DFT results

[PBEsol] Nb2Si (niobium silicide) (space group I4/mcm), in the Zr2Si lattice: D(E) averaged from about 0.2 eV below to about 0.2 eV above EF = 0.748 states/eV per atom
[r2SCAN] W-Ni-Pt compound W2NiPt (space group Pmmm), in the W2RuPt lattice: D(E) averaged from about 0.2 eV below to about 0.2 eV above EF = 0.853 states/eV per atom, average vF = 3.196 10⁵ m/s, direction-averaged Drude plasma frequency = 4.747 eV, ρ0λ averaged over transport directions = 9.921 10⁻¹⁶ Ω m²